1. aqueous GeH2(SiH3)-SiH3 + F⁻ reaction (Ge–Si cleavage, SiGe cluster model), 2 additional explicit water molecules, 1 M etchant, direct pathway without adduct formation: ωB97M-V/SMD//B3LYP-D4 (remark: this method missed its lab check; the change with temperature is unreliable; ωB97M-V's barriers for Ge and SiGe are far above those from measured etch rates) Gibbs free energy barrier at 80 °C (largest rise from the reactants or any preceding minimum) 161.1 kJ mol⁻¹, log10 of the reaction rate per bond in 1/s from the Eyring equation at 80 °C with 1 M etchant -11.0
2. Σ3 (112)[1-10] symmetric tilt CSL boundary in CsCl-type RhAl with Rh substituted by Sn, Rh substitutional site, 1.4 Å off the boundary plane, 1 solute/0.87 nm²: r2SCAN (remark: not checked against measurements) segregation energy from substitutional solution in the RhAl bulk (negative when the solute is bound) -1.78 eV
3. a-Si3N4 with 4.3 NH2 sites/nm² and 4.3 NH sites/nm², band of the N-H stretch of NH bonded to Hf and Si (one mode per cell) at the reacting site after the step N-H* + HfCl4 → N-HfCl3* + HCl, cell area 1.2 nm²: rev-vdW-DF2 (remark: such values missed their lab check in r2SCAN+rVV10; one small patch, and a learned potential made the glass; the product may have lower forms) harmonic vibrational frequency 3431 cm⁻¹
4. CH3C(C)CH2 adsorbed on RuAl(110) exposing both Al and Ru atoms: optB88-vdW//rev-vdW-DF2 (remark: the same calculation in rev-vdW-DF2 missed its lab check) formation energy (reference species: CH4(g), H2(g)) 3.13 eV